Computed values

Within MACE-MPA-0 (machine-learned potential), RbRuF6 [R-3m] (remark: without LO-TO splitting) is found to have a highest Γ-point phonon frequency of 608 cm^-1.